First-principles data

Q: What does r²SCAN give for a Be$_{2}$Ni$_{2}$RuTm(021) slab (Cmmm, no. 65) (no spin)?
A: The E$_{vac}$ − E$_{F}$ is 4.1 eV.

Q: What does GGA-PBEsol give for Er1 Ir2 Pt1(311) surface (P4/mmm)?
A: The E$_{vac}$ − E$_{F}$ is 4.2 eV.